First-principles data

alpha-quartz silicon dioxide, pair made of the O self-interstitial and substitutional Sn on the Si site, charge +2, spin 1, about C1 symmetry, nucleus: O with 1 O at 1.22 Å and 1 Si at 1.92 Å, 1.22 Å from the atom with the most spin
functional: HSE
¹⁷O Fermi contact term: -43.2 MHz
¹⁷O anisotropic HFCC A<sub>aniso</sub> (A∥ = A<sub>iso</sub> + 2A_aniso): 33.4 MHz
¹⁷O NQCC: -10.1 MHz
EFG asymmetry (V<sub>xx</sub> − V<sub>yy</sub>)/V<sub>zz</sub>: 0.21
Voronoi spin population of the atom: 0.708 electrons
net s-electron spin within the atom's projector augmented-wave sphere: 0.014 electrons

β-gallia, substitutional Cu on the Ga site, charge -1, spin 1/2, on the Ga site with 6 O at a mean 2.00 Å, about C1 symmetry, nucleus: O with 3 Ga at 1.84 to 2.02 Å and 1 Cu at 2.21 Å, 2.21 Å from the atom with the most spin
functional: DD-PBE0 on HSE06 geometries
¹⁷O Fermi contact term: -11.1 MHz
¹⁷O anisotropic HFCC A<sub>aniso</sub> (A∥ = A<sub>iso</sub> + 2A_aniso): -4.08 MHz
Voronoi spin population of the atom: 0.018 electrons

monoclinic indium gallium zinc oxide (InGaZnO<sub>4</sub>) (P2/m, No. 10), pair made of an In vacancy and substitutional Si on the Ga site, Ga and Zn ordered in rows, charge -1, spin 1/2, on the In site with 6 O at a mean 2.19 Å, about C1 symmetry, nucleus: O with 1 Zn at 2.02 Å and 2 In at 2.24 Å, with the most spin
functional: r2SCAN on HSE06 geometries
remark: in a test radical the isotropic part was over 25% off the all-electron value
¹⁷O Fermi contact term: -93.6 MHz
¹⁷O anisotropic HFCC A<sub>aniso</sub> (A∥ = A<sub>iso</sub> + 2A_aniso): -117 MHz

monoclinic hafnium dioxide, interstitial Fe, charge +3, spin 3/2, about Ci symmetry, nucleus: O with 1 Fe at 1.81 Å and 3 Hf at 2.19 to 2.29 Å, 1.81 Å from the atom with the most spin, mean of 2 alike
functional: r2SCAN on HSE06 geometries
remark: in a test radical the isotropic part was over 25% off the all-electron value
¹⁷O Fermi contact term: -5.13 MHz
¹⁷O anisotropic HFCC A<sub>aniso</sub> (A∥ = A<sub>iso</sub> + 2A_aniso): 3.43 MHz

alpha-aluminium oxide, pair made of the O self-interstitial and substitutional C on the Al site, charge 0, spin 1/2, about C1 symmetry, nucleus: O with 1 C at 1.20 Å, part of the defect, 1.84 Å from the atom with the most spin
functional: DD-PBE0 on HSE06 geometries
remark: this charge is never the stable one
¹⁷O Fermi contact term: -144 MHz
¹⁷O anisotropic HFCC A<sub>aniso</sub> (A∥ = A<sub>iso</sub> + 2A_aniso): -45.8 MHz
¹⁷O NQCC: 8.56 MHz
Voronoi spin population of the atom: 0.236 electrons

monoclinic zirconium oxide (P2<sub>1</sub>/c, No. 14), pair made of the O self-interstitial and the O self-interstitial, charge +1, spin 1/2, about C1 symmetry, nucleus: O with 1 O at 1.45 Å and 3 Zr at 2.14 to 2.37 Å, part of the defect, 3.83 Å from the atom with the most spin
functional: DD-PBE0 on HSE06 geometries
¹⁷O Fermi contact term: 0.58 MHz
¹⁷O anisotropic HFCC A<sub>aniso</sub> (A∥ = A<sub>iso</sub> + 2A_aniso): -0.16 MHz
¹⁷O NQCC: -17.3 MHz
Voronoi spin population of the atom: -0.001 electrons

hexagonal germanium oxide, substitutional N on the O site, charge +1, spin 1, about C1 symmetry, nucleus: O with 2 Ge at 1.74 to 1.75 Å, 3.16 Å from the atom with the most spin
functional: PBEsol on HSE06 geometries
remark: a lower, rearranged state exists
¹⁷O Fermi contact term: -2.77 MHz
¹⁷O anisotropic HFCC A<sub>aniso</sub> (A∥ = A<sub>iso</sub> + 2A_aniso): -1.61 MHz
¹⁷O NQCC: -7.04 MHz
Voronoi spin population of the atom: 0.018 electrons

bixbyite indium sesquioxide, substitutional Cr on the In site, charge +1, spin 1, on the In site with 6 O at a mean 2.19 Å, about C2 symmetry, nucleus: O with 1 Cr at 1.91 Å and 3 In at 2.26 to 2.32 Å, 1.91 Å from the atom with the most spin, mean of 2 alike
functional: DD-PBE0 on HSE06 geometries
¹⁷O Fermi contact term: 2.95 MHz
¹⁷O anisotropic HFCC A<sub>aniso</sub> (A∥ = A<sub>iso</sub> + 2A_aniso): 4.78 MHz
¹⁷O NQCC: -4.23 MHz
Voronoi spin population of the atom: -0.028 electrons

zircon-type ZrSiO<sub>4</sub>, Zr vacancy, charge +1, spin 1/2, about C1 symmetry, nucleus: O with 1 Si at 1.70 Å and 1 Zr at 2.38 Å, with the most spin
functional: r2SCAN on HSE06 geometries
remark: the state is in doubt; in a test radical the isotropic part was over 25% off the all-electron value
¹⁷O Fermi contact term: -88.9 MHz
¹⁷O anisotropic HFCC A<sub>aniso</sub> (A∥ = A<sub>iso</sub> + 2A_aniso): -121 MHz

wurtzite zinc(II) oxide (P6<sub>3</sub>mc, No. 186), pair made of an O vacancy and substitutional N on the O site, charge 0, spin 1/2, about Cs symmetry, nucleus: O with 4 Zn at 1.97 to 1.99 Å, 3.78 Å from the atom with the most spin
functional: HSE
remark: this charge is never the stable one
¹⁷O Fermi contact term: -20.5 MHz
¹⁷O anisotropic HFCC A<sub>aniso</sub> (A∥ = A<sub>iso</sub> + 2A_aniso): -4.17 MHz
¹⁷O NQCC: -0.63 MHz
EFG asymmetry (V<sub>xx</sub> − V<sub>yy</sub>)/V<sub>zz</sub>: 0.37
Voronoi spin population of the atom: 0.027 electrons
net s-electron spin within the atom's projector augmented-wave sphere: 0.002 electrons

bixbyite yttrium(III) oxide, Y vacancy, charge -2, spin 1/2, on the Y site with 6 O at a mean 2.28 Å, about C1 symmetry, nucleus: O with 3 Y at 2.29 to 2.41 Å, with the most spin
functional: r2SCAN on HSE06 geometries
remark: this charge is never the stable one; in a test radical the isotropic part was over 25% off the all-electron value
¹⁷O Fermi contact term: -85.3 MHz
¹⁷O anisotropic HFCC A<sub>aniso</sub> (A∥ = A<sub>iso</sub> + 2A_aniso): -114 MHz